At the DFT-LDA level, 1L-GeSe in the SnS-type phase (relaxed from a polar start) (remark: not checked against measurements) shows an armchair lattice constant of 4.026 angstrom, an a$_{zigzag}$ of 3.913 angstrom, a thickness measured from the bottom atomic plane to the top atomic plane of 2.63 angstrom, a ferroelectric displacement of the metal atoms in the armchair direction of 0.233 angstrom, a 2D in-plane polarisation of 284 pC/m and a metal-ion effective charge averaged over its polar off-centering of 6.0 e.